First-principles data

GaIn3PSb3 (Cm, no. 8) / MACE-MPA-0 (machine-learned potential) / bulk modulus: 44 GPa
InScYN3 (I4mm, no. 107) / PBE / bulk modulus: 167 GPa